When MoN on top of Ga₂AsSb(110) is calculated with r2SCAN with HSE06 band edges (remark: this method failed a lab check: a barrier's change between two contacts on one III–V crystal; this method failed a lab check: a barrier's change between two nitrides or other such compounds on Si or Ge), the n-type Schottky barrier is -0.11 eV and the p-type Schottky barrier is 0.52 eV.

When the 197Au Mössbauer parameters of AuK₂Se₄V [Fddd, no. 70] is calculated with r2SCAN+rVV10, the quadrupolar splitting for Au is -1.28 mm/s, the principal EFG component V_zz at the Au site is -12.0 ×10²¹ V/m² and the η of the EFG at Au is 0.14.

We ran r2SCAN+rVV10 on AlSe₄Y₆ [Cmcm, no. 63] and found that its average QTAIM atomic volume of Y is 18.5 Å³, its average QTAIM atomic volume of Al is 41.2 Å³ and its average QTAIM atomic volume of Se is 31.0 Å³.

We ran r2SCAN on IrRh₂S₆ [C2/m, no. 12] and found that its principal EFG component V_zz at the Ir site is -13.6 ×10²¹ V/m², its η of the EFG at Ir is 0.84, its Ir NQCC (absolute value) is 269 MHz and its highest-frequency Ir NQR line is 150 MHz.

We ran r2SCAN with spin–orbit coupling on n-type carriers in BiSb₃Te₆ [Cm, no. 8] (remark: The undoped crystal's own electrons and holes change the coefficient by 10 μV/K or more up to 10¹⁸ per cm³ at 300 K, up to 10¹⁹ at 600 K and up to 10²⁰ at 900 K, and the second set's often at heavier doping and lower temperature too. Those values, of which some even have their sign reversed, hang on the gap, and on giving electrons and holes the same relaxation time. r2SCAN usually makes a gap too narrow. HSE06 gives these bands a gap of 0.12 eV) and found that its (S²σ/τ)_max at T = 600 K is 21 ×10¹⁰ W/(m K² s) and its (S²σ/τ)_max at T = 900 K is 37 ×10¹⁰ W/(m K² s).

We ran r2SCAN with spin–orbit coupling on CFe₂Ga₂La₂ [C2/m, no. 12] and found that its Fe orbital moment for magnetization along [0.71 0 1] is 0.046 μB and its orbital moment μ_L of Fe for b-axis magnetisation is 0.039 μB.

When a MnAl(201) (P4/mmm)/CsPbF₃(110) (Pm3̄m) Schottky contact is calculated with r2SCAN+rVV10 with HSE06 band edges (remark: this method failed a lab check: a barrier's change between two metals on one substrate), the n-type Schottky barrier is 1.90 eV.

When a barium-on-lanthanum antisite defect (BaLa) in BaLa₂O₅Zn [I4/mcm, no. 140] (growth conditions giving the lowest defect formation energy) is calculated with r2SCAN with HSE06 band edges (remark: further charges may be stable), the formation energy in the 0 charge state with the Fermi level at the valence band maximum is 1.20 eV and the formation energy in the -1 charge state with the Fermi level at the valence band maximum is 1.83 eV.

We ran r2SCAN on the 197Au Mössbauer spectrum of Sr2PtAu [P21/m] and found that its quadrupolar splitting for Au is 2.05 mm/s, its principal EFG component V_zz at the Au site is 18.3 ×10²¹ V/m² and its η of the EFG at Au is 0.58.

When AlRhO2 [R-3m] is calculated with r2SCAN, the Curie temperature is 63 K.

When AuGa₂Zr₂ [P4/mbm, no. 127] is calculated with r2SCAN, the Au NQCC (absolute value) is 83.3 MHz and the highest-frequency Au NQR line is 41.6 MHz.

We ran r2SCAN with spin–orbit coupling on Cu₂GdO₂Te₂Y [P4mm, no. 99] and found that its magnetic anisotropy constant K is 0.14 MJ/m³ and its E_MAE is 0.13 meV per magnetic atom.

When Co₃Pt₂ [Fdd2, no. 43] is calculated with r2SCAN, the principal EFG component V_zz at the Pt site is -4.44 ×10²¹ V/m² and the η of the EFG at Pt is 0.29.

When the Au₂O₃(010) (Fdd2)/FeSe₂(001) (Pnnm) heterointerface is calculated with r2SCAN+rVV10 with HSE06 band edges, the valence band offset E_v(Au₂O₃) − E_v(FeSe₂) is -0.47 eV and the conduction band offset E_c(Au₂O₃) − E_c(FeSe₂) is 0.45 eV.

We ran r2SCAN on Al₂MnS₃Se [P1, no. 1] and found that its Mn root mean square displacement (1D RMSD) at 0 K is 0.051 Å, its Al root mean square displacement (1D RMSD) at 0 K is 0.053 Å, its Se root mean square displacement (1D RMSD) at 0 K is 0.045 Å and its S root mean square displacement (1D RMSD) at 0 K is 0.054 Å.

When holes in Bi2SeS2 [R-3m] is calculated with HSE06 with spin–orbit coupling, the thermoelectric power (TEP) at 900 K with doping of 1e+18 per cubic centimetre is -45 μV/K.

We ran r2SCAN on As₄BeSn₂Zn [I4̄, no. 82] and found that its polaron-renormalized hole effective mass is 0.29 m_e.

When Pnma SrIn2O4(001) on Cmcm CaPtO3(001) is calculated with r2SCAN+rVV10 with HSE06 band edges, the valence band offset E_v(SrIn₂O₄) − E_v(CaPtO₃) is -1.28 eV and the conduction band offset E_c(SrIn₂O₄) − E_c(CaPtO₃) is -0.89 eV.

We ran r2SCAN on MnSe₃Zn₂ [Cc, no. 9] and found that its rms displacement of Zn along the a axis at 298 K is 0.118 Å, its square root of the b-axis mean-square displacement of Zn at 298 K is 0.117 Å, its √⟨u_c²⟩ of Zn at 298 K is 0.117 Å, its rms displacement of Mn along the a axis at 298 K is 0.117 Å, its square root of the b-axis mean-square displacement of Mn at 298 K is 0.116 Å and its √⟨u_c²⟩ of Mn at 298 K is 0.121 Å.

We ran HSE06 on an iron atom occupying a silver lattice site (FeAg) in AgTeTl [Pnma, no. 62] and found that its (+1/0) CTL above the VBM is 1.02 eV and its donor ionization energy (+1/0) is 0.06 eV.

We ran r2SCAN+rVV10 on the 193Ir Mössbauer parameters of IrS₈Sn₃ [C2/m, no. 12] and found that its quadrupolar splitting for Ir is 1.17 mm/s, its principal EFG component V_zz at the Ir site is 7.38 ×10²¹ V/m² and its η of the EFG at Ir is 0.42.

We ran r2SCAN on B₄Ir₄La [P4₂/n, no. 86] and found that its principal EFG component V_zz at the Ir site is -12.2 ×10²¹ V/m² and its η of the EFG at Ir is 0.63.

We ran r2SCAN on Ba₂GaPtRh [P4/nmm, no. 129] and found that its principal EFG component V_zz at the Pt site is 4.81 ×10²¹ V/m² and its η of the EFG at Pt is 0.00.

We ran r2SCAN on a neutral indium-site vacancy (VIn) in Cu₁₇In₂ [R3̄m, no. 166] (indium-rich environment) (remark: ends as another defect, in which one Cu atom has moved into the empty site) and found that its total magnetic moment change ΔM is 0.0 μB.